At the PBEsol on HSE06 geometries level, Co substituting for Al (CoAl) in α-Al2O3 (space group No. 167) (charge -1, spin 3/2, about C3 symmetry) shows a total spin population on the Al atoms of 0.02 electrons, a total spin population on the Co atoms of 2.56 electrons and a total spin population on the O atoms of 0.43 electrons.